First-principles data

r2SCAN+rVV10 gives a free-standing (01-11) La2O3 slab (hexagonal, P-3m1) comprising 6 cation layers (each face carrying 2 additional O as peroxide per 55 Å² cell, 2 × 1 lateral supercell, indexing cell 3.9 × 3.9 × 6.1 Å) (remark: not checked against measurements) an interlayer relaxation between cation layers 1 and 2 relative to the bulk (numbered from the surface, averaged over both faces) of 2.3 %, an interlayer relaxation between cation layers 2 and 3 relative to the bulk (numbered from the surface, averaged over both faces) of 0.5 % and an interlayer relaxation between cation layers 3 and 4 relative to the bulk (numbered from the surface, averaged over both faces) of -0.3 %. r2SCAN+rVV10 predicts that an unsupported (112) nanosheet comprising 8 cationic layers of t-Hf0.5Zr0.5O2 (P42/nmc) (indices defined for lattice constants 3.6, 3.6, 5.2 Å, hafnium and zirconium occupying alternate planes, double-sided adsorption with 3 HCl per side in a 37 Å² cell) (remark: not checked against measurements; it may have no barrier to the lower form; sensitive to the arrangement of H; only metastable) has a cation interlayer relaxation Δd_1,2 vs. bulk (counted from the higher-E_vac surface) of -2.7 %, a cation interlayer relaxation Δd_2,3 vs. bulk (counted from the higher-E_vac surface) of 0.5 %, a cation interlayer relaxation Δd_3,4 vs. bulk (counted from the higher-E_vac surface) of 0.3 %, a cation interlayer relaxation Δd_4,5 vs. bulk (counted from the higher-E_vac surface) of 0.7 %, a cation interlayer relaxation Δd_5,6 vs. bulk (counted from the higher-E_vac surface) of -0.9 % and a cation interlayer relaxation Δd_6,7 vs. bulk (counted from the higher-E_vac surface) of 5.1 %.